{"formula": "Sc in place of one Al atom 4.0 Å below the Al-terminated Al3Ti(110) surface", "xc": "RPBE on rescaled rev-vdW-DF2 geometries", "remark": "the same calculation in rev-vdW-DF2 missed its lab check on pure metals", "substitution energy (Sc taken from solid Sc, Al returned to solid Al) [eV]": 0.59}
{"formula": "amorphous ZrB₂ with one Zr atom replaced by Ti", "case": "arithmetic mean over sites", "xc": "DFT-r2SCAN", "remark": "not checked against measurements; a learned potential made the glass", "substitution energy (against bulk Ti and bulk Zr) [eV]": 0.07}
{"formula": "amorphous Ti₄₇N₃₃O₂₀ with one Ti atom replaced by Zr", "case": "arithmetic mean over sites", "xc": "DFT-r2SCAN", "remark": "not checked against measurements; a learned potential made the glass", "substitution energy (against bulk Zr and bulk Ti) [eV]": 0.25}
{"formula": "Ir-substituted NiSi₂(111) (Si-terminated, one Si → Ir, site depth 1.4 Å)", "xc": "RPBE on rescaled rev-vdW-DF2 geometries", "remark": "the same calculation in rev-vdW-DF2 missed its lab check on pure metals", "substitution energy (Ir taken from solid Ir, Si returned to solid Si) [eV]": 0.08, "segregation energy (from the like site 4.6 Å deep, negative if this site is favored) [eV]": 0.20}
{"formula": "Si-terminated C49-TiSi₂(021) with Pd in place of one Si atom in the top plane", "case": "a < c < b axis convention", "xc": "rev-vdW-DF2", "remark": "this method missed its lab check on pure metals; the real surface would probably be partly covered by its own adatoms; metastable, as the impurity lies lower away from the site", "substitution energy (Pd taken from solid Pd, Si returned to solid Si) [eV]": -0.05, "segregation energy (from the like site 5.4 Å deep, negative if this site is favored) [eV]": -0.64}
{"formula": "single Zn-for-Al substitution 4.2 Å under the mixed Al–Ru termination of RuAl(110)", "xc": "BEEF-vdW on rescaled rev-vdW-DF2 geometries", "remark": "the same calculation in rev-vdW-DF2 missed its lab check on pure metals", "substitution energy (Zn taken from solid Zn, Al returned to solid Al) [eV]": 1.66}
{"formula": "Pt substituting for one N atom 4.3 Å below the (100) surface of TiN", "xc": "r2SCAN+rVV10 on rescaled rev-vdW-DF2 geometries", "remark": "the same calculation in rev-vdW-DF2 missed its lab check on pure metals", "substitution energy (Pt taken from solid Pt, N returned to gaseous NH3 minus 3/2 H2) [eV]": 6.60}
{"formula": "Pd in place of one Mo atom 2.3 Å below the stepped Mo(321) surface", "xc": "BEEF-vdW on rescaled rev-vdW-DF2 geometries", "remark": "the same calculation in rev-vdW-DF2 missed its lab check on pure metals", "substitution energy (Pd taken from solid Pd, Mo returned to solid Mo) [eV]": 1.22, "segregation energy (from the like site 4.0 Å deep, negative if this site is favored) [eV]": 0.33}
{"formula": "Pd_Ru in Ru(10-10) (site depth 0.7 Å)", "xc": "rev-vdW-DF2", "remark": "this method missed its lab check on pure metals", "substitution energy (Pd taken from solid Pd, Ru returned to solid Ru) [eV]": 0.05, "segregation energy (from the like site 4.6 Å deep, negative if this site is favored) [eV]": -0.40}
{"formula": "amorphous Ti₃₈B₂₅N₃₇ with one Ti atom replaced by P", "case": "arithmetic mean over sites", "xc": "RPBE on r2SCAN geometries", "remark": "not checked against measurements; a learned potential made the glass", "substitution energy (against bulk P and bulk Ti) [eV]": 3.38}
{"formula": "K on Zr's site in amorphous ZrB2", "case": "mean over sites", "xc": "DFT-r2SCAN", "remark": "not checked against measurements; a learned potential made the glass", "substitution energy (against bulk K and bulk Zr) [eV]": 5.00}
{"formula": "Pt in place of one Mo atom 2.4 Å below the Si-terminated hexagonal MoSi2(10-11) surface", "xc": "r2SCAN+rVV10 on rescaled rev-vdW-DF2 geometries", "remark": "the same calculation in rev-vdW-DF2 missed its lab check on pure metals", "substitution energy (Pt taken from solid Pt, Mo returned to solid Mo) [eV]": 0.51, "segregation energy (from the like site 4.6 Å deep, negative if this site is favored) [eV]": -0.82}
{"formula": "Mn_Cu in Cu(100) (site depth 3.6 Å)", "xc": "BEEF-vdW on rescaled rev-vdW-DF2 geometries", "remark": "the same calculation in rev-vdW-DF2 missed its lab check on pure metals", "substitution energy (Mn taken from a free Mn atom, Cu returned to solid Cu) [eV]": -2.98, "segregation energy (from the like site 5.4 Å deep, negative if this site is favored) [eV]": 0.02}
{"formula": "one Br_N substitutional defect in the outermost atomic plane of the ε-TaN(10-11) surface with N termination", "case": "structural relaxation displaces bromine from the site", "xc": "r2SCAN+rVV10 on rescaled rev-vdW-DF2 geometries", "remark": "the same calculation in rev-vdW-DF2 missed its lab check on pure metals", "substitution energy (Br taken from gaseous HBr minus ½ H2, N returned to gaseous NH3 minus 3/2 H2) [eV]": -0.29, "segregation energy (from the like site 4.8 Å deep, negative if this site is favored) [eV]": -8.17}
{"formula": "amorphous Pd₈₀Si₂₀ with one Pd atom replaced by Re", "case": "arithmetic mean over sites", "xc": "RPBE on r2SCAN geometries", "remark": "not checked against measurements; a learned potential made the glass", "substitution energy (against bulk Re and bulk Pd) [eV]": 1.89}
{"formula": "Si/Ti-terminated Ti₅Si₃(0001) with one Ti atom 0.2 Å below the surface replaced by Cu", "xc": "RPBE on rescaled rev-vdW-DF2 geometries", "remark": "the same calculation in rev-vdW-DF2 missed its lab check on pure metals", "substitution energy (Cu taken from solid Cu, Ti returned to solid Ti) [eV]": 0.61, "segregation energy (from the like site 5.1 Å deep, negative if this site is favored) [eV]": -1.22}
{"formula": "rhodium substituting for a single nickel atom 3.8 Å beneath the nickel-terminated (100) surface of delta-Ni₂Si", "case": "unit cell with b < a < c", "xc": "RPBE on rescaled rev-vdW-DF2 geometries", "remark": "the same calculation in rev-vdW-DF2 missed its lab check on pure metals; the clean slab may be magnetic", "substitution energy (Rh taken from solid Rh, Ni returned to ferromagnetic solid Ni) [eV]": -0.25}
{"formula": "Ni-substituted ScSi(010) (Sc-terminated, one Sc → Ni, site depth 2.6 Å)", "case": "c shortest, b longest axis, Ni relaxes away from the substitutional position", "xc": "BEEF-vdW on rescaled rev-vdW-DF2 geometries", "remark": "the same calculation in rev-vdW-DF2 missed its lab check on pure metals", "substitution energy (Ni taken from ferromagnetic solid Ni, Sc returned to solid Sc) [eV]": 2.16, "segregation energy (from the like site 4.8 Å deep, negative if this site is favored) [eV]": -0.02}
{"formula": "Rh in place of one Si atom 0.3 Å below the Ni/Si-terminated NiSi(111) surface", "case": "axes b < a < c, Rh relaxes off the site", "xc": "rev-vdW-DF2", "remark": "this method missed its lab check on pure metals; a host atom moved far off its site", "substitution energy (Rh taken from solid Rh, Si returned to solid Si) [eV]": 0.92, "segregation energy (from the like site 4.9 Å deep, negative if this site is favored) [eV]": -0.77}
{"formula": "Pd-substituted CoSi₂(111) (Si-terminated, one Si → Pd, site depth 1.5 Å)", "case": "structural relaxation displaces palladium from the site", "xc": "r2SCAN+rVV10 on rescaled rev-vdW-DF2 geometries", "remark": "the same calculation in rev-vdW-DF2 missed its lab check on pure metals; the thin clean slab is slightly more stable with its upper planes slid", "substitution energy (Pd taken from solid Pd, Si returned to solid Si) [eV]": 0.67, "segregation energy (from the like site 6.1 Å deep, negative if this site is favored) [eV]": -0.36}
{"formula": "amorphous Ta₄₀W₃₅Si₂₅ with one W atom replaced by Sb", "case": "arithmetic mean over sites", "xc": "PBEsol on r2SCAN geometries", "remark": "not checked against measurements; a learned potential made the glass; only 2 sites gave a value", "substitution energy (against bulk Sb and bulk W) [eV]": 1.31}
{"formula": "Zr in place of one Si atom 1.4 Å below the Si-terminated MnP-type RhSi(011) surface", "case": "axes b < a < c", "xc": "RPBE on rescaled rev-vdW-DF2 geometries", "remark": "the same calculation in rev-vdW-DF2 missed its lab check on pure metals; a whole plane shifted sideways, so it may depend on the slab's size", "substitution energy (Zr taken from solid Zr, Si returned to solid Si) [eV]": 1.24}
{"formula": "Sn in place of one Si atom in the top plane of the Si/Ti-terminated TiSi(210) surface", "case": "axes b < c < a", "xc": "RPBE on rescaled rev-vdW-DF2 geometries", "remark": "the same calculation in rev-vdW-DF2 missed its lab check on pure metals; run without spin, though it may be magnetic", "substitution energy (Sn taken from solid α-Sn, Si returned to solid Si) [eV]": 0.30, "segregation energy (from the like site 5.0 Å deep, negative if this site is favored) [eV]": -1.74}
{"formula": "Nb-substituted ZrSi₂(021) (Si-terminated, one Si → Nb, site depth 0.4 Å)", "case": "c shortest, b longest axis, Nb relaxes away from the substitutional position", "xc": "rev-vdW-DF2", "remark": "this method missed its lab check on pure metals; metastable, as a structure with a displaced host atom lies lower", "substitution energy (Nb taken from solid Nb, Si returned to solid Si) [eV]": 2.33, "segregation energy (from the like site 5.3 Å deep, negative if this site is favored) [eV]": -0.24}
{"formula": "single H-for-Co substitution 3.0 Å under the mixed Co–Si termination of CoSi(100)", "case": "H in a side position in the vacancy, including vacancy formation", "xc": "BEEF-vdW on rescaled rev-vdW-DF2 geometries", "remark": "the same calculation in rev-vdW-DF2 missed its lab check on pure metals; the clean slab may be magnetic", "substitution energy (H taken from gaseous ½ H2, Co returned to ferromagnetic solid Co) [eV]": 2.05}
{"formula": "γ-TiAl(110) slab with one Sc-for-Al substitution in the top atomic layer of its Al-terminated surface", "case": "indexing convention: 4 atoms per unit cell", "xc": "r2SCAN+rVV10 on rescaled rev-vdW-DF2 geometries", "remark": "the same calculation in rev-vdW-DF2 missed its lab check on pure metals; the slab may have a lower magnetic state", "substitution energy (Sc taken from solid Sc, Al returned to solid Al) [eV]": 0.25, "segregation energy (from the like site 5.5 Å deep, negative if this site is favored) [eV]": -1.52}
{"formula": "amorphous Ru₅₀Zr₅₀ with one Ru atom replaced by Sn", "case": "arithmetic mean over sites", "xc": "DFT-r2SCAN", "remark": "not checked against measurements; a learned potential made the glass", "substitution energy (against bulk Sn and bulk Ru) [eV]": -0.26}
{"formula": "amorphous Ta₃₉Al₁₄N₄₇ with one Ta atom replaced by Mg", "case": "arithmetic mean over sites", "xc": "PBEsol on r2SCAN geometries", "remark": "not checked against measurements; a learned potential made the glass", "substitution energy (against bulk Mg and bulk Ta) [eV]": 0.70}
{"formula": "amorphous Zr₄₁Si₁₁N₄₈ with one Zr atom replaced by Pd", "case": "arithmetic mean over sites", "xc": "DFT-r2SCAN", "remark": "not checked against measurements; a learned potential made the glass", "substitution energy (against bulk Pd and bulk Zr) [eV]": 3.01}
{"formula": "Sn on Ta's site in amorphous TaB2", "case": "mean over sites", "xc": "DFT-r2SCAN", "remark": "not checked against measurements; a learned potential made the glass", "substitution energy (against bulk Sn and bulk Ta) [eV]": 4.67}
{"formula": "ferromagnetic Ni(100) with one Ni atom at a depth of 1.7 Å replaced by Hf", "xc": "rev-vdW-DF2", "remark": "this method missed its lab check on pure metals", "substitution energy (Hf taken from solid Hf, Ni returned to ferromagnetic solid Ni) [eV]": -1.44, "segregation energy (from the like site 5.2 Å deep, negative if this site is favored) [eV]": -0.16}
{"formula": "amorphous Hf₄₁Si₁₁N₄₈ with one Hf atom replaced by Bi", "case": "arithmetic mean over sites", "xc": "RPBE on r2SCAN geometries", "remark": "not checked against measurements; a learned potential made the glass", "substitution energy (against bulk Bi and bulk Hf) [eV]": 4.02}